DFT (r2SCAN) run on monoclinic In4P2BiSb (Pm, #6), Pm order with 83% unlike pairs finished: formation enthalpy = -0.2 eV atom⁻¹
DFT (r2SCAN) run on ScZrSnN (P-6m2) finished: formation enthalpy = -1.4 eV atom⁻¹
DFT (r2SCAN) run on trigonal ZnCd3S2Te2 (P3m1, #156) finished: formation enthalpy = -0.7 eV atom⁻¹
DFT (r2SCAN) run on Sc3P2Bi (P63/mmc) finished: formation enthalpy = -1.4 eV atom⁻¹
DFT (LDA) run on tetragonal CuRu4Nb3 (I4/mmm, #139) (remark: doubtful: it includes the strain energy of another functional's geometry) finished: formation enthalpy = -0.2 eV atom⁻¹
DFT (r2SCAN) run on hexagonal SrKGeO3F (P-6m2, #187) finished: formation enthalpy = -2.4 eV atom⁻¹
r2SCAN+SOC run on monoclinic ZrSn3SSe7 (Cm, #8) (remark: doubtful: it includes the strain energy of another functional's geometry) finished: formation enthalpy = -0.7 eV atom⁻¹
SCAN+rVV10 run on Hf3TiC2O2 (P-3m1) (remark: doubtful: it includes the strain energy of another functional's geometry) finished: formation enthalpy = -1.9 eV atom⁻¹
MS0 run on tetragonal Ni3Ti5 (P4/mmm, #123) (remark: doubtful: it includes the strain energy of another functional's geometry) finished: formation enthalpy = -0.3 eV atom⁻¹
MACE-MPA-0 (machine-learned potential) run on monoclinic Ga2STe2 (C2/m, #12) (remark: doubtful: it includes the strain energy of another functional's geometry) finished: formation enthalpy = -0.4 eV atom⁻¹
DFT-PBEsol run on rhombohedral AgNa5As2 (R-3m, #166) finished: formation enthalpy = -0.4 eV atom⁻¹
DFT-PBEsol run on brannerite-type V2ZnO6 (C2/m, #12) finished: formation enthalpy = -2.2 eV atom⁻¹
rev-vdW-DF2 run on trigonal Ti2TaS2Se4 (P3m1, #156) finished: formation enthalpy = -1.1 eV atom⁻¹
SevenNet-l3i5 (machine-learned potential) run on tetragonal InAuTeSe (P4mm, #99) finished: formation enthalpy = -0.2 eV atom⁻¹
DFT (r2SCAN) run on cubic CoFe2Ge (F-43m, #216) finished: formation enthalpy = -0.1 eV atom⁻¹
AM05 run on GeSb2Te4 (I-4m2) finished: formation enthalpy = 0.0 eV atom⁻¹ [experiment: GeSb2Te4 (phase not stated): formation enthalpy -92 kJ/mol]
DFT (LDA) run on BaAg2TiSSe3 (Cm) (remark: doubtful: it includes the strain energy of another functional's geometry) finished: formation enthalpy = -0.9 eV atom⁻¹
SevenNet-0 (machine-learned potential) run on tetragonal Ga5NiSc (P4/mmm, #123) finished: formation enthalpy = -0.5 eV atom⁻¹
rVV10 run on C11H20As2O3 (P1) finished: formation enthalpy = -0.3 eV atom⁻¹
hybrid DFT (HSE06) run on tetragonal MgLi3Ir8Ge4 (I4/mmm, #139) finished: formation enthalpy = -0.4 eV atom⁻¹
PET-OMat-S (machine-learned potential) run on tetragonal Zn2Au4MnTi (P4/mmm, #123) finished: formation enthalpy = -0.3 eV atom⁻¹
DFT-PBEsol run on tetragonal Ga8CoY2 (P4/mmm, #123) finished: formation enthalpy = -0.5 eV atom⁻¹
DFT-PBEsol run on Fe9Al2Ge (P-3m1) finished: formation enthalpy = -0.2 eV atom⁻¹
DFT (r2SCAN) run on orthorhombic Ti6Sc2AsP3 (Amm2, #38) finished: formation enthalpy = -1.1 eV atom⁻¹
DFT (LDA) run on trigonal RhScBaO6 (P312, #149) (remark: doubtful: it includes the strain energy of another functional's geometry) finished: formation enthalpy = -2.1 eV atom⁻¹
BLYP run on tetragonal Ga2Os2LaC (P4/mmm, #123) (remark: doubtful: it includes the strain energy of another functional's geometry) finished: formation enthalpy = -0.2 eV atom⁻¹
DFT (r2SCAN) run on monoclinic Ag2Ba3Sb4 (C2/m, #12) finished: formation enthalpy = -0.9 eV atom⁻¹
DFT-PBEsol run on perovskite LuLaO3 finished: formation enthalpy = -3.6 eV atom⁻¹
DFT (r2SCAN) run on trigonal BiCaF6 (P3, #143) (remark: doubtful: it includes the strain energy of another functional's geometry) finished: formation enthalpy = -2.9 eV atom⁻¹
MACE-MPA-0 (machine-learned potential) run on Mn6C (P-31m) finished: formation enthalpy = 0.0 eV atom⁻¹
rSCAN run on cubic AgRh2Ge (Fm-3m, #225) finished: formation enthalpy = -0.2 eV atom⁻¹
vdW-DF-cx run on trigonal Sn2Ni2LaMg (P-3m1, #164) (remark: doubtful: it includes the strain energy of another functional's geometry) finished: formation enthalpy = -0.5 eV atom⁻¹